{"compound": "LiSePS", "space_group": "Pm, No. 6", "method": "PET-OMAD-S (machine-learned potential)", "wavenumber of the lowest-lying optical phonon at the Brillouin zone centre (negative if imaginary) [1/cm]": 111.4}
{"compound": "BeGaAlSe₄", "space_group": "I4̄, No. 82", "system": "-1.6% biaxial strain in the (001) plane", "method": "B3LYP+SOC", "wavenumber of the lowest-lying optical phonon at the Brillouin zone centre (negative if imaginary) [1/cm]": 98.63}
{"compound": "In₃Al₃NP₅", "space_group": "P3m1, No. 156", "system": "+1.5% uniaxial strain along [1-100]", "method": "r²SCAN", "wavenumber of the lowest-lying optical phonon at the Brillouin zone centre (negative if imaginary) [1/cm]": 39.50}
{"compound": "Sr₂MgZn", "space_group": "P4/mmm, No. 123", "system": "+1.12% shear strain between [100] and [001]", "method": "PBEsol+SOC", "wavenumber of the lowest-lying optical phonon at the Brillouin zone centre (negative if imaginary) [1/cm]": 79.34}
{"compound": "wurtzite BeO", "space_group": "P63mc", "system": "+5.4% shear strain between [0001] and [1-100]", "method": "r²SCAN", "wavenumber of the lowest-lying optical phonon at the Brillouin zone centre (negative if imaginary) [1/cm]": 335.9, "mean κ_lat (T = 300 K) [W m-1 K-1]": 321.9, "300 K lattice thermal conductivity (LTC) transverse to the c axis [W m-1 K-1]": 328.5, "lattice thermal conductivity parallel to c (300 K) [W m-1 K-1]": 308.6, "directionally averaged lattice thermal conductivity at 300 K without isotope scattering [W m-1 K-1]": 328.7, "lab value": "unstrained BeO (P63mc): thermal conductivity 272 W/(m K) (ceramic, 300 K, 2% porosity); unstrained BeO (bromellite, P63mc): thermal conductivity 370 W/(m K) (in the basal plane); unstrained BeO (wurtzite, P63mc): thermal conductivity 260 W/(m K)"}
{"compound": "BaCaCdSb₂", "space_group": "Cmc2₁, No. 36", "method": "r²SCAN", "wavenumber of the lowest-lying optical phonon at the Brillouin zone centre (negative if imaginary) [1/cm]": 51.27}
{"compound": "A15 Nb₃Au", "system": "+1% biaxial strain in the (110) plane", "method": "PBEsol", "wavenumber of the lowest-lying optical phonon at the Brillouin zone centre (negative if imaginary) [1/cm]": 79.61}
{"compound": "vanadium diselenide (VSe₂)", "space_group": "R3m, No. 160", "method": "r2SCAN+D3(BJ)", "wavenumber of the lowest-lying optical phonon at the Brillouin zone centre (negative if imaginary) [1/cm]": 129.6}